## α-quartz silica, iridium substitutional on silicon, charge +2, spin 1/2, about C2 symmetry, nucleus: O with 2 Si at 1.58 to 1.63 Å, 3.89 Å from the atom with the most spin, mean of 2 alike
HSE06 results
isotropic hyperfine interaction with the oxygen-17 nucleus: -0.19 MHz
uniaxial hyperfine constant b of the oxygen-17 nucleus (A∥ = a + 2b): -0.91 MHz
oxygen-17 quadrupole coupling constant (QCC): -5.54 MHz
asymmetry parameter η: 0.27
integrated spin magnetization in the atom's Voronoi volume: 0.004 electrons
site-projected net spin of p character (PAW sphere): 0.004 electrons

## alpha-alumina (R-3c), indium substitutional on aluminum, orientationally averaged, 1×10²⁰ cm⁻³ defects in the -2 charge state, In displaced from the lattice site on relaxation, without phonon–carrier scattering
r2SCAN + T-matrix and Boltzmann transport results
remark: this method missed its lab check on dopants that give free carriers; may not be converged in the phonon mesh
κ_lat at 300 K with the defects modeled as pure mass disorder: 30.4 W/(m K)

## S in place of one Co atom 4.0 Å below the ferromagnetic Co(0001) surface
rev-vdW-DF2 results
remark: this method missed its lab check on pure metals
substitutional formation energy (S from H2S(g) − H2(g), Co to ferromagnetic solid Co): 0.50 eV

## gaseous IrCl2(NH2), name: amidodichloroiridium
CCSD(T)//ωB97X-D3(BJ) results
remark: not checked against measurements
VIE: 8.66 eV
adiabatic ionization energy: 8.62 eV
VEA: 1.55 eV
adiabatic electron affinity (AEA): 2.34 eV
VDE (anion): 2.84 eV

## gas-phase dissociative ionization e⁻ + GeMe(vinyl) → Ge(vinyl) + CH3⁺ + 2 e⁻
r2SCAN-D4//ωB97X-D3(BJ) results
remark: not checked against measurements
0 K thermochemical threshold energy: 12.70 eV

## a free-standing (110) film of 8 cation layers cut from polar orthorhombic (Pca21) Hf0.5Zr0.5O2, polar axis c, Hf and Zr in alternate planes, with 1 × (3 O replaced by 2 N) on each face per 37 Å² cell
r2SCAN+rVV10 results
remark: not checked against measurements
d_1,2 (cation layers numbered from the higher-E_vac surface): 1.343 Å
d_2,3 (cation layers numbered from the higher-E_vac surface): 2.105 Å
d_3,4 (cation layers numbered from the higher-E_vac surface): 1.598 Å
d_4,5 (cation layers numbered from the higher-E_vac surface): 2.045 Å
d_5,6 (cation layers numbered from the higher-E_vac surface): 1.623 Å
d_6,7 (cation layers numbered from the higher-E_vac surface): 2.032 Å

## Nb on W's site beside N on Se's site in free-standing monolayer 2H-WSe2
r2SCAN+rVV10 results
remark: such values missed their lab check
(0/-1) defect level above the top of the valence band: 0.69 eV
(0/-1) defect level below the bottom of the conduction band: 1.01 eV
defect level ε(0/-1) with respect to the vacuum level: -4.66 eV
(-1/-2) defect level above the top of the valence band: 1.66 eV
(-1/-2) defect level below the bottom of the conduction band: 0.04 eV
defect level ε(-1/-2) with respect to the vacuum level: -3.68 eV

## Ti-doped ZnO (P63mc, 2.78% of Zn sites substituted, 1.2×10²¹ cm⁻³), periodic dopants in charge state q = 0, undoped lattice parameters from r2SCAN, w/o SOC
HSE06 on r2SCAN geometries results
remark: not checked against measurements
E_F − E_C: 1.672 eV

## NH2 on Rh(211), in-plane cell area 1.07 nm²
r2SCAN+rVV10//rev-vdW-DF2 results
remark: the slab's lower magnetic state isn't used
adsorbate formation energy averaged over the layer, 0.9 nm⁻², with chemical potentials set by NH3(g) and H2(g): -1.08 eV
adsorbate formation energy averaged over the layer, 3.7 nm⁻², with chemical potentials set by NH3(g) and H2(g): -0.91 eV
adsorbate formation energy averaged over the layer, 5.6 nm⁻², with chemical potentials set by NH3(g) and H2(g): -0.77 eV
adsorbate formation energy averaged over the layer, 7.5 nm⁻², with chemical potentials set by NH3(g) and H2(g): -0.64 eV
adsorbate formation energy averaged over the layer, 9.4 nm⁻², with chemical potentials set by NH3(g) and H2(g): -0.49 eV
adsorbate formation energy averaged over the layer, 11.2 nm⁻², with chemical potentials set by NH3(g) and H2(g): -0.33 eV

## a 3-atom W cluster on bare β-Si3N4(0001), lowest form found, unreacted with the surface
rev-vdW-DF2 results
remark: the same calculation in r2SCAN+rVV10 missed its lab check; an atom lies within the surface; rests on an intact structure that is metastable against reacting with the surface; the surface is metastable, as it has a lower form
dissociation energy for loss of one atom as an isolated adatom: 0.26 eV

## oxygen vacancy near the a-Al2O3/a-InGa3Zn2O8 interface, at a depth of 4.0 Å in amorphous Al2O3 from interface 2, 3-fold coordinated by Al
HISS results
remark: one site in one model; one charge is only metastable; the defect moves or rebonds away from this site; a lower structure may be missing; the same calculation in HSE06 missed its lab check
(+2/+1) charge transition level above the VBM of amorphous InGa3Zn2O8: 6.54 eV
(+2/0) charge transition level above the VBM of amorphous InGa3Zn2O8: 5.00 eV

## H at an interstitial site in a-In2O3
HISS results
remark: a learned potential made the glass; the activation energy is too high, to judge by measurements
standard deviation across samples of the long-range diffusion barrier starting from the lowest-energy site, charge +1: 0.14 eV

## gas-phase reaction [CuEt]2 → 2 CuEt
ωB97M-V//PBE0-D3(BJ) results
remark: not checked against measurements; unsure, as CCSD(T) disagrees; the dimer is a loose pair
dissociation enthalpy (T = 298 K): 110.6 kJ mol⁻¹
Gibbs energy change on reaction at 298 K and 1 bar: 57 kJ mol⁻¹
Gibbs energy change on reaction at 500 K and 1 bar: 20 kJ mol⁻¹
Gibbs energy change on reaction at 700 K and 1 bar: -17 kJ mol⁻¹

## reaction Ru(chd)(CO)3* → Ru(chd)(CO)2* + CO* on Ru(0001) precovered with 7.5 NH per nm², 1.59 nm² cell, chd: 1,3-cyclohexadiene
rev-vdW-DF2 results
Ru–C distance in the transition state, breaking bond: 2.51 Å
absolute value of the transition-state imaginary frequency, frozen slab: 67 cm^-1
transition-state net Bader charge of the adsorbate: -1.37 e
ΔZPE‡ (forward): 0.00 eV

## pair of neutral O and Co atoms in vacuum, lowest state found, impact parameter b = 0, vs. E_cm
scalar-relativistic PBE0 results
remark: not checked against measurements
closest-approach distance at 1 eV: 1.242 Å
closest-approach distance at 3 eV: 1.195 Å
closest-approach distance at 10 eV: 1.089 Å
closest-approach distance at 30 eV: 0.933 Å
closest-approach distance at 100 eV: 0.723 Å
closest-approach distance at 300 eV: 0.548 Å

## Ge(110) surface with all other surface sites capped by H, reaction SiHCl3(g) → SiHCl2* + Cl* (dissociative adsorption) at two bonded surface atoms (bare Ge and bare Ge), A = 1.36 nm² per surface cell
transition-state theory on RPBE//r2SCAN+rVV10 results
remark: r2SCAN+rVV10 missed its lab check on barriers
base-10 logarithm of the per-site rate (s⁻¹, per free site) of barrier crossing from the gas at 1 Torr and 300 °C: -8.1
base-10 logarithm of the per-site rate (s⁻¹, per free site) of barrier crossing from the gas at 1 Torr and 400 °C: -6.8
base-10 logarithm of the per-site rate (s⁻¹, per free site) of barrier crossing from the gas at 1 Torr and 500 °C: -5.7

## 4H-silicon carbide, magnesium substitutional on carbon, polytype 4H, Mg relaxed away from the quasi-cubic C position, defect charge +2, 2 unpaired electrons, 1×10²⁰ defects per cm³, phonon scattering by carriers excluded
r2SCAN + T-matrix and Boltzmann transport results
remark: this method missed its lab check on dopants that give free carriers; the defect's scattering is probably a little low; leaves out scattering by the defect's spin or reorientation
mean defect scattering rate of 2 THz phonons: 0.96 ns⁻¹
mean defect scattering rate of 3 THz phonons: 33 ns⁻¹
mean defect scattering rate of 4 THz phonons: 72 ns⁻¹
mean defect scattering rate of 6 THz phonons: 110 ns⁻¹
mean defect scattering rate of 8 THz phonons: 200 ns⁻¹
mean defect scattering rate of 12 THz phonons: 220 ns⁻¹

## surface reaction N(CH3)2* + N2H4* ⟶ HN(CH3)2* + NH2NH* on the Hf/N-terminated HfN(100) slab
rev-vdW-DF2 results
remark: the program warned about an electronic state
N–H distance in the transition state, breaking bond: 1.24 Å
forming N-H bond distance at the TS: 1.40 Å
absolute value of the transition-state imaginary frequency, frozen slab: 829 cm^-1
transition-state net Bader charge of the adsorbate: -0.77 e
ΔZPE‡ (forward): -0.09 eV

## the gas-phase dissociative electron attachment e⁻ + SiH3(OEt) → SiH3⁻ + OEt
CCSD(T)//ωB97X-D3(BJ) results
remark: not checked against measurements; a structure keeps a stray imaginary mode
0 K thermochemical threshold energy: 3.36 eV

## TiSi2 (titanium disilicide) (Fddd), zirconium substitutional on silicon, axes labelled so that c > b > a
r2SCAN results
Ω_rel (supercell size: 192 sites): 12.9 Å3
distance from the point-defect atom to the closest titanium atom: 2.68 Å
QTAIM charge of the Zr defect atom: 1.01 e

## β-gallium oxide, nitrogen at an interstitial site, total spin moment of 1 μB in the 0 charge state and 0 μB in the -1 charge state, with a metastable structure in the 0 charge state
r2SCAN results
remark: this method missed its lab check
(0/-1) defect level above the top of the valence band: 1.75 eV
(0/-1) defect level below the bottom of the conduction band: 1.28 eV

## gas-phase reaction Sn(NMe2)(OH)3 → Sn(OH)3 + NMe2
a collision-limit estimate on PBE0-D3(BJ) results
remark: not checked against measurements
log₁₀ of the upper-bound high-pressure-limit rate coefficient in s⁻¹ at 200 °C: -5.8
log₁₀ of the upper-bound high-pressure-limit rate coefficient in s⁻¹ at 300 °C: -1.4
log₁₀ of the upper-bound high-pressure-limit rate coefficient in s⁻¹ at 400 °C: 1.6

## bare W(110) surface, ordered monolayer of the thiol C12H26S (R-SH → RS* + ½ H2, R = dodecyl), areal density 4.04 nm⁻², 2-molecule supercell
r2SCAN+rVV10 on rev-vdW-DF2 geometries results
remark: not checked against measurements
energy of reaction per attached molecule starting from the unfunctionalised substrate and the gas (negative if downhill): -3.54 eV
bare-substrate work function: 5.02 eV

## hydroxylated m-HfO2(-111) with 2.3 terminal and 2.3 bridging OH groups per nm², band of the O-H stretch of hydrogen-bonded OH bonded to two Hf (one mode per cell) at the reacting site after the step O-H* + SiMe3(NMe2) → O-SiMe3* + HNMe2, in-plane cell area of 1.3 nm²
r2SCAN+rVV10 results
remark: such values missed their lab check in r2SCAN+rVV10; the product may have lower forms
band position (harmonic approximation): 3254 cm^-1
harmonic frequency with H replaced by D: 2372 cm^-1